First-principles data

compound & space group & system & theory & remark & result \\
\hline
WMoN$_{2}$ & P$\bar{3}$m1, no. 164 & +3% uniaxial strain along [1-100] & PET-OMAD-S (machine-learned potential) & - & energy relative to the unstrained structure 9.997 meV atom⁻¹; σ (uniaxial, tension positive) 10.72 GPa \\
TiCo$_{2}$Ta & P4/mmm, no. 123 & +3.6% shear strain between [001] and [110] & SevenNet-0 (machine-learned potential) & doubtful: it relaxed to a cell whose proportions differ from the given one's by over 8% & energy relative to the unstrained structure 2.320 meV atom⁻¹; shear stress σ$_{s}$ 1.479 GPa \\
Sc$_{5}$InN$_{6}$ & C2/m, no. 12 & +0.8% biaxial strain in the (001) plane & MACE-MPA-0+D3(BJ) (machine-learned potential) & - & energy relative to the unstrained structure 1.940 meV atom⁻¹; mean in-plane stress (negative in compression) 3.348 GPa \\
La3Si2N3O4 & Immm & +2.25% biaxial strain in the (001) plane & GGA-PBE & - & energy relative to the unstrained structure 10.95 meV atom⁻¹; mean in-plane stress (negative in compression) 5.979 GPa \\
Sb$_{4}$Se$_{3}$Te$_{3}$ & P$\bar{1}$, no. 2 & +2% biaxial strain in the (001) plane, other dimensions held & PET-OMat-S+D3(BJ) (machine-learned potential) & - & energy relative to the unstrained structure 5.627 meV atom⁻¹; mean in-plane stress (negative in compression) 1.523 GPa \\
NiPt & P3m1, no. 156 & -0.8% biaxial strain in the (11-20) plane & PET-OMat-S (machine-learned potential) & - & energy relative to the unstrained structure 1.914 meV atom⁻¹; mean in-plane stress (negative in compression) -2.846 GPa \\
HgZnSTe & P3m1, no. 156 & -0.75% biaxial strain in the (0001) plane & PET-OMat-S (machine-learned potential) & - & energy relative to the unstrained structure 0.872 meV atom⁻¹; mean in-plane stress (negative in compression) -0.682 GPa \\
Hf6CN5 & P-3m1 & +0.5% uniaxial strain along [1-100] & PET-OMat-S (machine-learned potential) & - & energy relative to the unstrained structure 0.320 meV atom⁻¹; σ (uniaxial, tension positive) 1.715 GPa \\